PBEsol gives MgY3N (Pm-3m) a Poisson's ratio (Voigt–Reuss–Hill average) of 0.230, a polycrystalline longitudinal sound velocity of 5.668 km s⁻¹, a speed of sound (shear waves, polycrystal) of 3.357 km s⁻¹ and a Θ_D (elastic) of 392.5 K.